Computed values

- Ni3Zn2Ge in Cmmm: DFT (r2SCAN) volume-normalized absorption cross section of a small nanosphere in water (400–700 nm) 25 μm²/μm³, volume-normalized absorption cross section of a small nanosphere in water (700–1350 nm) 7.5 μm²/μm³